Simulation summary

| compound | symmetry | system | method | remark | result |
|---|---|---|---|---|---|
| RbNb3Mo2O14 | No. 166 | (0001) face | r²SCAN | - | surface energy 0.24 J/m2 |
| CaMgAl2Si2N6 | No. 4 | - | r²SCAN | - | density 3.21 g/cm³; energy above competing phases 25 meV/atom; cohesive energy 5.55 eV/atom |
| Ba2O | No. 164 | (0001) face | r²SCAN+rVV10 | - | surface energy 0.49 J/m2 |
| Cu3WO6 | No. 205 | - | HSE06 | - | largest atomic moment 0.74 μB; magnetisation 0.00 T; lead of parallel spins over the best other order -5 meV per magnetic atom |
| Ca2Ge | No. 225 | H_i defect | r²SCAN | may include the filling of a band | binding energy of one added H atom -0.35 eV |
| Ni15AlO16 | P4/mmm | - | r²SCAN+U | - | theoretical band gap 0.29 eV |
| Hf2ZrNbWC5 | No. 160 | dilute-limit Cu incorporation | r²SCAN | - | heat of solution of Cu 2.79 eV; heat of solution of Cu at saturation 2.79 eV; change of volume by one atom of Cu 10.2 Å³; excess of the heat at saturation over that from the element 0.00 eV |
| Ag2Si2O5 | No. 140 | - | r²SCAN | - | mean surface energy of the equilibrium shape 0.76 J/m²; share of the equilibrium shape on its main form of face 52 %; flatness of the equilibrium shape 1; elongation of the equilibrium shape 1.53; sphericity of the equilibrium shape 0.90; formation energy of a 5 nm particle -1.908 eV per atom |